With rev-vdW-DF2, we obtain for MnCl2 (C2/m, no. 12) (+4.5% shear, axes [010] and [100]) a largest on-site spin moment of 4.400 Bohr magnetons, a strain energy of 2.718 meV/atom and a shear stress of 0.870 GPa. Calculations on NaFeAs (P4/nmm) (-1% biaxial strain in the (001) plane) with PET-OMat-S (machine-learned potential) yield a strain energy of 0.858 meV/atom and an average in-plane stress (tensile positive) of -0.767 GPa. Calculations on marcasite-type OsP2 (Pnnm) (-0.8% uniaxial strain along [010]) with HSE03 yield a theoretical energy band gap of 1.25 eV. In experiments on unstrained OsP2 (Pnnm), the optical gap is 1.2 eV (ceramic, 298 K, diffuse reflectance). With PBE+D3(BJ), we obtain for NbW2ReSe8 (P3m1, no. 156) a lattice constant a of 3.327 Å, a c lattice constant of 25.08 Å, a density of 8.830 g/cm3, an average nearest-neighbor distance of 2.544 Å, a minimum distance from Re to its nearest neighbors of 2.507 Å and a distance from rhenium to the furthest atom in its first coordination sphere of 2.525 Å.